compound	symmetry	system	theory	remark	result
PtCo$_{3}$Al$_{4}$	No. 123	-	SCAN	doubtful: it includes the strain energy of another functional's geometry	enthalpy of formation -0.77 eV atom⁻¹
La$_{3}$AlO	No. 123	-	DFT (PBEsol)	-	average volume per atom 23.8 A^3/atom
WMoO$_{4}$	No. 160	-	rVV10	-	directional harmonic mean hole mass ⟨1/m$_{h}$*⟩⁻¹ 0.475 m0; Voigt–Reuss–Hill shear modulus 59.54 GPa; polycrystalline Young's modulus (Hill) 150.9 GPa; elastic stiffness c11 482.0 GPa; elastic stiffness c12 166.5 GPa
Rb$_{4}$Br$_{3}$I	No. 65	-	AM05	-	average volume per atom 44.9 A^3/atom
Cd$_{2}$OS	No. 62	-	SOGGA	doubtful: it relaxed to a cell whose proportions differ from the given one's by over 8%	enthalpy of formation -0.73 eV atom⁻¹
ScHfP$_{2}$	No. 123	-	SevenNet-0 (machine-learned potential)	-	elastic stiffness c44 32.73 GPa; Poisson's ratio (Hill) 0.312; polycrystalline longitudinal sound velocity 5.516 km/s; v$_{t}$ (polycrystal) 2.882 km/s; Debye temperature (elastic) 364.5 K
TiGa	No. 38	-	hybrid DFT (HSE06)	-	average volume per atom 15.6 A^3/atom
GeSe$_{2}$	No. 122	+3% biaxial strain in the (110) plane	DFT (PBEsol)	-	energy difference ΔE with respect to the unstrained lattice 5.326 meV atom⁻¹; average in-plane stress (tensile positive) 1.052 GPa
CdPbTeO$_{6}$	No. 149	-	LAK	-	average volume per atom 13.8 A^3/atom
Hf2TaCN2	I4mm	on the lattice of Hf2ZrCN2	vdW-DF-cx	-	N(E) within ~0.2 eV of E$_{F}$ 0.280 states/eV per atom
Ga$_{3}$BP$_{4}$	No. 160	-2% uniaxial strain along [0001]	r²SCAN+D3(BJ)-ATM	doubtful	direction-averaged optical dielectric constant 9.561; long-wavelength index of refraction (isotropic average) 3.092
BaAu2P4	Fddd	-	evGW0@r²SCAN	doubtful: the k-points may have missed a band edge, or a crossing of bands	computed energy band gap 0.77 eV
NiCo$_{3}$	No. 221	-	DFT (PBEsol)	-	N(E) within ~0.2 eV of E$_{F}$ 1.086 states/eV per atom; avg. Fermi velocity v$_{F}$ 3.152 10⁵ m/s; spin polarisation near the Fermi level -71.27 %; maximum local spin moment 1.649 Bohr magnetons
Ge$_{3}$C	No. 166	-	DFT (PBEsol)	-	compression modulus 81 GPa
BaPd2Ge	R-3m	-	BEEF-vdW	-	enthalpy of formation -0.64 eV atom⁻¹
YHfGa$_{6}$	No. 123	-	PET-OMat-S (machine-learned potential)	-	elastic stiffness c44 30.62 GPa; Poisson's ratio (Hill) 0.295; polycrystalline longitudinal sound velocity 3.853 km/s; v$_{t}$ (polycrystal) 2.079 km/s; Debye temperature (elastic) 260.7 K